{"compound": "delafossite RhCuO2", "method": "GGA-PBE", "hole eff. mass (directional harmonic avg.) [m₀]": 2.101}
{"compound": "ordered In0.5Al0.5Sb", "space_group": "P-4m2, #115", "system": "at 8 GPa", "method": "GGA-PBEsol", "calculated band gap [eV]": 0.70}
{"compound": "Zn2Au", "space_group": "I4/mmm, #139", "system": "+2.25% uniaxial strain along [110], other dimensions held", "method": "GGA-PBEsol", "remark": "doubtful", "elastic strain energy [meV atom⁻¹]": 3.545}
{"compound": "GeSc2SeTe3", "space_group": "Imm2, #44", "system": "+1.5% biaxial strain in the (100) plane", "method": "HSE06 hybrid DFT", "calculated band gap [eV]": 0.97}
{"compound": "NbCoLiO4", "space_group": "P4_322, #95", "method": "GGA-PBEsol", "remark": "doubtful", "largest atomic spin magnetic moment [Bohr magnetons]": 2.440}
{"compound": "ordered Zr0.6Ti0.4N", "space_group": "I4/mmm, #139", "method": "GGA-PBE", "formation energy [eV/atom]": -1.90}
{"compound": "RhP4", "space_group": "Immm", "method": "r2SCAN+rVV10", "DOS within ~0.2 eV of EF [states/eV per atom]": 0.286}
{"compound": "Bi3SbS6", "system": "two-dimensional structure", "method": "HSE06 hybrid DFT", "remark": "doubtful", "E_vac − E_CBM [eV]": 5.10}